monoclinic CrVNb4C2N4 [Cm, No. 8], (100) in-plane biaxial strain of +3%, no out-of-plane cell relaxation / PET-OMAD-S (machine-learned potential) / energy relative to the unstrained cell: 41.14 meV/atom / mean in-plane stress, positive in tension: 20.37 GPa
Pd3Cu5 [Cmmm], +2.4% uniaxial strain along [001] / MEAM (force field) / energy relative to the unstrained cell: 1.593 meV/atom / uniaxial stress, positive in tension: 1.760 GPa
hexagonal Ga2CuAgO4 [P-6m2, No. 187], under biaxial strain of -2.4% in the (0001) plane / DFT-r2SCAN / energy relative to the unstrained cell: 13.91 meV/atom / mean in-plane stress, positive in tension: -8.516 GPa
cubic CdO2 [Pa-3], -3.6% biaxial strain in the (110) plane / vdW-DF-C09 / energy relative to the unstrained cell: 14.98 meV/atom / mean in-plane stress, positive in tension: -5.338 GPa
Ca2LaTaO6 [R-3], -1.6% biaxial strain in the (0001) plane / DFT-r2SCAN / energy relative to the unstrained cell: 7.329 meV/atom / mean in-plane stress, positive in tension: -5.148 GPa
tetragonal SnSi2 [I-4m2, No. 119], under biaxial strain of +1% in the (001) plane / DFT (LDA) / energy relative to the unstrained cell: 1.838 meV/atom / mean in-plane stress, positive in tension: 1.197 GPa
wurtzite cadmium selenide, (11-20) in-plane biaxial strain of -1.5%, no out-of-plane cell relaxation / vdW-DF2 / energy relative to the unstrained cell: 4.525 meV/atom / mean in-plane stress, positive in tension: -1.347 GPa
monoclinic ordered Cd0.4Zn0.6O [Cm, No. 8], -1.2% uniaxial deformation along [100] / DFT-PBEsol / energy relative to the unstrained cell: 0.688 meV/atom / uniaxial stress, positive in tension: -1.357 GPa
Zn2SnGeP4 [I-4], +3.6% shear strain between [100] and [001] / DFT (LDA) / energy relative to the unstrained cell: 5.259 meV/atom / shear stress: 2.302 GPa
zinc blende magnesium telluride, -3.6% uniaxial deformation along [001] / DFT-r2SCAN / energy relative to the unstrained cell: 2.830 meV/atom / uniaxial stress, positive in tension: -0.715 GPa
stannite ZnCu2SiTe4 [I-42m, No. 121], under biaxial strain of -2.4% in the (100) plane / DFT-PBEsol / energy relative to the unstrained cell: 7.360 meV/atom / mean in-plane stress, positive in tension: -1.932 GPa
beta-cristobalite silica [I-42d, No. 122], [110]–[001] shear strain: +3.6% / BKS (force field) (remark: doubtful) / energy relative to the unstrained cell: 5.057 meV/atom / shear stress: 2.612 GPa
rhombohedral AlIn3ScN5 [R3m, No. 160], uniaxial ε_[1-100] = +3%, ε⊥ = 0 / DFT-r2SCAN / energy relative to the unstrained cell: 9.433 meV/atom / uniaxial stress, positive in tension: 6.883 GPa
BeTe [P42/mnm], +1% uniaxial strain along [110] / DFT-PBEsol / energy relative to the unstrained cell: 0.397 meV/atom / uniaxial stress, positive in tension: 0.556 GPa
orthorhombic GeSi5 [Imm2, No. 44], uniaxial ε_[001] = +3%, ε⊥ = 0 / DFT-r2SCAN / energy relative to the unstrained cell: 9.110 meV/atom / uniaxial stress, positive in tension: 4.741 GPa
monoclinic Ga2In2AsP2Sb [P2, No. 3], (100) in-plane biaxial strain of +2%, no out-of-plane cell relaxation / DFT (LDA) / energy relative to the unstrained cell: 8.929 meV/atom / mean in-plane stress, positive in tension: 2.732 GPa